Computed values

Task: estimate the HSE06+D3 result for GeS2 (germanium disulfide) (P21/c) (lattice fixed to that of SiS2).
Answer: mean NN distance 2.207 Å and mean bond length between the Ge site and its 4 nearest neighbours 2.212 Å

Task: estimate the PBEsol result for Na2MoF6 (P-31m) (+1.5% (10-10) biaxial strain).
Answer: cell volume per atom 13.8 Å^3/atom

Task: estimate the r2SCAN+rVV10 result for GeH3BrClF (Pnma).
Answer: cell volume per atom 19.0 Å^3/atom

Task: estimate the HSE06 result for CsHBr2 (I4/mcm).
Answer: mass density 3.382 g cm⁻³, mean NN distance 2.221 Å, a-axis length 7.821 Å, unit-cell edge length c 9.431 Å and mean bond length between the Cs site and its 8 nearest neighbours 3.787 Å